DFT results

When Ga2AlAs3 (P3m1) (+2.4% biaxial strain in the (0001) plane) is calculated with DFT-PBEsol, the electron effective mass is 0.04 m0.
We ran DFT-PBE on ScYSi₂O₇ (C2) (+1% biaxial strain parallel to (001)) and found that its energy relative to the unstrained structure is 1.517 meV per atom and its average in-plane stress (tensile positive) is 2.131 GPa.
When copper gold rhenium oxide (CuAuRe₂O₈) (I4̄) is calculated with DFT-PBE, the electron effective mass is 1.05 m0.
We ran PET-OMat-S (machine-learned potential) on GeSi3 (P3m1) (+2.4% biaxial strain in the (0001) plane) and found that its energy relative to the unstrained structure is 13.96 meV per atom and its average in-plane stress (tensile positive) is 4.293 GPa.
When Si (C2/m) (-0.8% biaxial strain in the (001) plane) is calculated with DFT-r2SCAN, the wavenumber of the lowest-lying optical phonon at the Brillouin zone centre (negative if imaginary) is 95.18 cm⁻¹.
When tin cadmium sulfide (SnCdS₂) (P4/mmm) is calculated with MACE-MPA-0 (machine-learned potential), the C44 is 17.11 GPa, the VRH Poisson's ratio is 0.328, the polycrystalline P-wave velocity is 3.970 km/s, the shear sound speed (polycrystalline) is 2.007 km/s and the Debye temperature from elastic constants is 236.0 K.
We ran SevenNet-l3i5 (machine-learned potential) on cesium titanium bromide (CsTiBr₃) (P6₃/mmc) and found that its formation energy is -1.50 eV/atom.
When HfTiGe2 (Pmma) (-2.4% uniaxial strain along [001]) is calculated with DFT-PBEsol (remark: doubtful), the energy relative to the unstrained structure is 3.117 meV per atom.